[PBEsol] SnMg4SiO8 (P3m1), uniaxial strain ε = -1% along [1-100]: direction-averaged hole mass m_h (harmonic mean) = 3.458 m_e, E_strained − E_unstrained = 0.401 meV atom⁻¹, stress along the uniaxial loading direction (positive for tension) = -1.068 GPa
[PBEsol] C24H56BiI9N4 (P-1), uniaxial strain ε = -1.5% along [010] (remark: doubtful): direction-averaged hole mass m_h (harmonic mean) = 3.301 m_e
[LAK] YGe2TaO8 (I-4m2), uniaxial strain ε = +3% along [001]: direction-averaged hole mass m_h (harmonic mean) = 1.217 m_e, E_strained − E_unstrained = 11.18 meV atom⁻¹, stress along the uniaxial loading direction (positive for tension) = 10.27 GPa
[r2SCAN+D3(BJ)] Ga4BP5 (R3m), under 9 GPa pressure: direction-averaged hole mass m_h (harmonic mean) = 0.247 m_e
[PBEsol] AuGdOSe (P4/nmm): direction-averaged hole mass m_h (harmonic mean) = 0.263 m_e, maximum local spin moment = 6.840 μ_B
[rev-vdW-DF2] InGdCl6 (C2/c) (remark: doubtful): direction-averaged hole mass m_h (harmonic mean) = 1.361 m_e
[PBEsol+D3(BJ)] C12H8N2O4 (P-1), under 2 GPa pressure (remark: doubtful): direction-averaged hole mass m_h (harmonic mean) = 5.440 m_e
[r2SCAN] Sc2Sr2O5 (C2/m): direction-averaged hole mass m_h (harmonic mean) = 1.435 m_e
[rMS-RPBEl] ZnSr2O3 (P-3m1) (remark: doubtful): direction-averaged hole mass m_h (harmonic mean) = 1.220 m_e
[LAK] wolframite indium tantalate (P2/c) (remark: doubtful): direction-averaged hole mass m_h (harmonic mean) = 2.086 m_e
[PBEsol] Mg5CdS5Se (P3m1): direction-averaged hole mass m_h (harmonic mean) = 0.690 m_e, shear modulus (VRH average) = 16.88 GPa, Hill Young's modulus E_H = 46.06 GPa, elastic stiffness coefficient c11 = 81.96 GPa, elastic stiffness coefficient c12 = 48.73 GPa
[LDA] Pb3F4Br2 (P-3m1): direction-averaged hole mass m_h (harmonic mean) = 1.473 m_e, shear modulus (VRH average) = 14.57 GPa, Hill Young's modulus E_H = 39.61 GPa, elastic stiffness coefficient c11 = 70.53 GPa, elastic stiffness coefficient c12 = 41.95 GPa
[MVS] Ag2AlGaS4 (I-42m): direction-averaged hole mass m_h (harmonic mean) = 0.642 m_e
[r2SCAN] calcium squarate (I4_1/amd), uniaxial strain ε = +0.8% along [100] (remark: doubtful): direction-averaged hole mass m_h (harmonic mean) = 3.143 m_e
[revTPSS] PbCO3 (Pmmn) (remark: doubtful): direction-averaged hole mass m_h (harmonic mean) = 2.575 m_e
[AK13] ZnCd2Mg2S5 (Imm2): direction-averaged hole mass m_h (harmonic mean) = 0.903 m_e, median optical transition energy = 8.058 eV
[r2SCAN] PbNiLuLi (F-43m), +1.5% (001) biaxial strain: direction-averaged hole mass m_h (harmonic mean) = 0.210 m_e, E_strained − E_unstrained = 3.642 meV atom⁻¹, ⟨σ_∥⟩ (tension positive) = 2.202 GPa
[LDA+U] TiHfN2O (I4mm) (remark: doubtful): direction-averaged hole mass m_h (harmonic mean) = 0.547 m_e
[r2SCAN] half-Heusler PbNiTi (F-43m): direction-averaged hole mass m_h (harmonic mean) = 0.764 m_e, shear modulus (VRH average) = 61.17 GPa, Hill Young's modulus E_H = 157.7 GPa, elastic stiffness coefficient c11 = 215.5 GPa, elastic stiffness coefficient c12 = 79.40 GPa
[PBEsol] NbTaSc2O8 (Pnc2), -1.2% (001) biaxial strain (remark: doubtful): direction-averaged hole mass m_h (harmonic mean) = 0.892 m_e
[WC] HfGeSi4N8 (Pm): direction-averaged hole mass m_h (harmonic mean) = 1.190 m_e
[r2SCAN] Pb2Te3 (C2/c): direction-averaged hole mass m_h (harmonic mean) = 0.192 m_e
[r2SCAN+D3(BJ)] SnLa2Br2 (R-3m): direction-averaged hole mass m_h (harmonic mean) = 0.676 m_e
[AM05] Cu4Cl2IBr (I-4): direction-averaged hole mass m_h (harmonic mean) = 0.616 m_e